| Compound | Case | Method | Remark | Infrared band strength per cell for out-of-plane polarisation [km/mol] |
|---|---|---|---|---|
| (101)-oriented alpha-cristobalite SiO2 with 4.9 Q3 Si-OH surface sites per nm² | band of the Si-O stretch of O bonded to B and Si (mixed with the bend of OH bonded to Si; bend of OH bonded to B; the higher in wavenumber of 2 such; one mode per cell) at the reacting site after the step B-O-H* + Hf(NMe2)4 → B-O-Hf(NMe2)3* + HNMe2 (earlier: BCl3 binds at O-H and loses Cl as HCl, then H2O replaces the grafted group's Cl with OH, releasing HCl (twice)), 1.6 nm² supercell | rev-vdW-DF2 | not checked against measurements; the product may have lower forms | 0.6 |
| H-terminated Si(100)-(2×1) (one H per dimer atom) | band of the antisymmetric C-H stretch of CH3 bonded to C (2 modes per cell) at the reacting site after the step Si-H* + Ru(EtCp)(dmpd) → Si-Ru(EtCp)* + Hdmpd (dmpd = 2,4-dimethylpentadienyl), 1.2 nm² supercell | DFT-PBEsol | not checked against measurements; the product may have lower forms | 3.3 |
| pristine m-ZrO2(-111) surface | band of the antisymmetric Si-C stretch of CH3 bonded to Si (mixed with the rock of CH3 bonded to Si; 2 modes per cell) at the reacting site after the step SiMe3(NMe2) → SiMe3* + NMe2*, 1.3 nm² supercell | DFT-PBEsol | not checked against measurements; the product may have lower forms | 0.1 |
| pristine Ru(0001) slab | band of the rock of CH3 bonded to N (mixed with the antisymmetric deformation of CH3 bonded to N; the highest in wavenumber of 4 such; 4 modes per cell) at the reacting site after the step Hf(NMe2)4 → Hf(NMe2)3* + NMe2*, 1.0 nm² supercell | DFT-PBEsol | not checked against measurements; the product may have lower forms | 9.6 |
| Ir(111), with a quarter layer of O in fcc hollows (2×2) | band of the Pt-C stretch of CH3 bonded to Pt (2 modes per cell) at the reacting site after the step Pt(MeCp)Me3 → C9H15Pt* + H* (Pt(MeCp)Me3 dissociates at a C-H bond of the ring's methyl), 1.0 nm² supercell | r2SCAN+rVV10 | not checked against measurements; the product may have lower forms | 11 |
| β-Si3N4(0001) with NH2 and NH coverages of 6.0 and 6.0 nm⁻² | band of the antisymmetric Si-C stretch of CH3 bonded to Si (mixed with the rock of CH3 bonded to Si; skeletal bend at Si bonded to two C and two N; the higher in wavenumber of 2 such; one mode per cell) at the reacting site after the step N-H* + SiMe2(NMe2)2 → N-SiMe2(NMe2)* + HNMe2, 1.5 nm² supercell | r2SCAN+rVV10 | not checked against measurements; the product may have lower forms | 9.3 |
| amorphous InGaZnO4 with 6.9 OH per nm² | band of the twist of SiH2 bonded to two O (one mode per cell) at the reacting site after the step O-SiH3* + H2O → O-SiH2(OH)* + H2 (earlier: SiH3(NiPr2) binds at O-H and loses NiPr2 as HNiPr2), 1.2 nm² cell | r2SCAN+rVV10 | not checked against measurements; one small patch, and a learned potential made the glass; the product may have lower forms | 0.1 |
| uncovered GaN(10-10) | band of the skeletal bend at N bonded to two C and Ga (mixed with the Ga-N stretch of N bonded to two C and Ga; skeletal bend at Ga bonded to four N; one mode per cell) at the reacting site after the step SiMe3(NMe2) → SiMe3* + NMe2*, 1.0 nm² supercell | DFT-PBEsol | not checked against measurements; the product may have lower forms | 4.2 |
| H-passivated 4H-SiC(0001) with one H per top-layer Si atom | band of the rock of CH3 bonded to N (mixed with the antisymmetric N-C stretch of CH3 bonded to N; the 3rd highest in wavenumber of 3 such; 6 modes per cell) at the reacting site after the step Si-H* + Hf(NMe2)4 → Si-Hf(NMe2)3* + HNMe2, 1.0 nm² supercell | DFT-PBEsol | not checked against measurements; the product may have lower forms | 0.3 |
| pristine (0001) facet of alpha-Al2O3 | band of the torsion of CH3 bonded to Si (the lower in wavenumber of 2 such; one mode per cell) at the reacting site after the step SiMe3Cl → SiMe3* + Cl*, 1.4 nm² supercell | rev-vdW-DF2 | not checked against measurements; other bonds also changed, which the equation doesn't show; the product may have lower forms | 0.9 |
| hydroxylated monoclinic HfO2(-111), with 2.3 terminal OH and 2.3 bridging OH per nm² | band of the bend of OH bonded to two Hf (the lower in wavenumber of 2 such; 2 modes per cell) at the reacting site after the step O-H* + MoF6 → O-MoF5* + HF, 1.3 nm² cell | DFT-PBEsol | not checked against measurements; other bonds also changed, which the equation doesn't show; the product may have lower forms | 18 |
| 2×1 reconstruction of clean Si0.75Ge0.25(001) | band of the Si-H stretch of SiH bonded to two Cl and Si (one mode per cell) at the reacting site after the step SiH2Cl2(g) → SiHCl2* + H* (at the two atoms of one dimer (bare Si and bare Si)), 2.4 nm² supercell | rev-vdW-DF2 | not checked against measurements; the product may have lower forms | 0.3 |